At the r2SCAN meta-GGA level, an O atom (bonded to 4 Zn; 2.93 Å from the defect) at an O vacancy holding one H (charge +1; as H on metal; the missing O was bonded to 2 In and 2 Zn; nearest metals Zn at 1.9 Å, In at 2.3 Å, Zn at 2.6 Å, In at 2.7 Å and Zn at 3.1 Å) in a-InZnO (In:Zn = 1:2) (remark: not checked against measurements; a learned potential made the glass; without the cell's charged background, about 0.2 eV higher per unit of positive charge; with the core hole its sign may differ) shows an O 1s XPS binding energy shift (initial-state approximation) referenced to the mean of all O sites in the defect-free film of 0.34 eV and an O 1s binding energy shift without final-state effects, relative to the same atom in the absence of the defect of 0.09 eV.
According to r2SCAN meta-GGA, an O atom (bonded to 1 In and 2 Ga; 3.05 Å from the defect) at interstitial H (charge -1; as H on metal; nearest metals Ga at 1.5 Å, Ga at 3.0 Å, Ga at 3.0 Å, Ga at 3.2 Å and Ga at 3.3 Å) in amorphous In-Ga oxide (In:Ga = 1:5) (remark: not checked against measurements; a learned potential made the glass; usually not the lowest form at this charge; without the cell's charged background, about 0.2 eV higher per unit of positive charge; with the core hole its sign may differ) has an O 1s XPS binding energy shift (initial-state approximation) referenced to the mean of all O sites in the defect-free film of 0.20 eV and an O 1s binding energy shift without final-state effects, relative to the same atom in the absence of the defect of -0.05 eV.
At the r2SCAN meta-GGA level, an O atom (bonded to 3 Ga; 3.64 Å from the defect) at an O vacancy (charge +2; the missing O was bonded to 3 Ga; nearest metals Ga at 1.8 Å, Ga at 2.4 Å, Ga at 2.6 Å, Ga at 2.9 Å and Ga at 3.3 Å) in amorphous Ga-Zn oxide (Ga:Zn = 5:1) (remark: not checked against measurements; a learned potential made the glass; includes a lasting rearrangement of the glass; without the cell's charged background, about 0.2 eV higher per unit of positive charge; with the core hole its sign may differ) shows an O 1s XPS binding energy shift (initial-state approximation) referenced to the mean of all O sites in the defect-free film of 0.26 eV and an O 1s binding energy shift without final-state effects, relative to the same atom in the absence of the defect of -0.33 eV.
At the r2SCAN meta-GGA level, an O atom (bonded to 1 In, 2 Ga and 1 Zn; 2.96 Å from the defect) at interstitial H (charge -1; as H on metal; nearest metals Zn at 1.6 Å, Ga at 1.7 Å, Zn at 3.0 Å, Ga at 3.2 Å and In at 3.3 Å) in a-InGaZnO₄ cooled at a rate of 3 × 10¹² K/s (remark: not checked against measurements; a learned potential made the glass; usually not the lowest form at this charge; without the cell's charged background, about 0.2 eV higher per unit of positive charge; with the core hole its sign may differ) shows an O 1s XPS binding energy shift (initial-state approximation) referenced to the mean of all O sites in the defect-free film of 1.11 eV and an O 1s binding energy shift without final-state effects, relative to the same atom in the absence of the defect of 0.20 eV.